Cs2ZrI6 (space group Fm-3m, #225) by BLYP => calculated lowest direct bandgap 1.770 eV